We ran DFT (r2SCAN) on Mo substituting for Ni at the Σ3 (112)[1-10] symmetric tilt grain boundary in CsCl-type NiAl (one solute atom per 0.80 nm²) (remark: not checked against measurements) and found that its change in ideal work of separation per segregant atom, Rice-Wang thermodynamic model, segregant remaining at its as-fractured site (negative if embrittling) is 0.47 eV, its ΔW<sub>sep</sub> per unit area, no solute redistribution after cleavage is 0.09 J/m^2 and its energy to transfer the solute from a substitutional site in bulk NiAl to the free-surface site where cleavage leaves it is 0.03 eV.

When the aqueous cleavage of the Si-O bond of Si(CH2Cl)(OH)2-OSiH3 (a cluster model of a low-k film or a silane's monolayer) by HF2⁻ (3 further explicit waters, etchant at 1 mol/L, associative path) is calculated with PBE0-D3(BJ)/SMD//B3LYP-D4 (remark: this method missed its lab check; the change with temperature is unreliable), the log10 of the per-bond transition state theory rate in s⁻¹ at 80 °C in 1 M etchant is 2.4.

When a Zn atom (bonded to 4 O; 2.79 Å from the defect) at interstitial H (charge -1; as a hydroxyl; nearest metals In at 2.4 Å, In at 2.5 Å, Ga at 2.6 Å, Zn at 2.7 Å and Zn at 2.8 Å) in amorphous In-Ga-Zn oxide (In:Ga:Zn = 3:1:2) is calculated with DFT (r2SCAN) (remark: such values missed their lab check; a learned potential made the glass; metals trap two of the electrons, and in HSE06 such forms are almost never as stable as charge +1), the QCC C_Q for Zn-67 is -21.2 MHz and the EFG asymmetry parameter η is 0.21.

When a Fe<sub>C</sub> center in 3C-silicon carbide (neutral, Fe relaxed off the site, like an interstitial beside a vacancy, 1e20 defects/cm³) is calculated with HSE06 (partly with r2SCAN force constants) + T-matrix and Boltzmann transport (remark: the same calculation in r2SCAN missed its lab check; from a small supercell, whose images affect the defect strongly), the avg. phonon-defect scattering rate (ΔM only, f = 2 THz) is 0.18 ns⁻¹, the avg. phonon-defect scattering rate (ΔM only, f = 3 THz) is 1.1 ns⁻¹, the avg. phonon-defect scattering rate (ΔM only, f = 4 THz) is 4.6 ns⁻¹, the avg. phonon-defect scattering rate (ΔM only, f = 6 THz) is 60 ns⁻¹, the avg. phonon-defect scattering rate (ΔM only, f = 8 THz) is 120 ns⁻¹ and the avg. phonon-defect scattering rate (ΔM only, f = 12 THz) is 45 ns⁻¹.